DFT-PBEsol gives a substitutional Ru impurity (Ru(Nb)) in Nb (remark: this method makes the host too soft in shear; this method missed its lab check) a slope of the defect formation energy versus biaxial strain in the (110) plane (tensile positive) of 29 meV/% and a formation energy change per unit tensile strain under [100] uniaxial stress of 18 meV/%.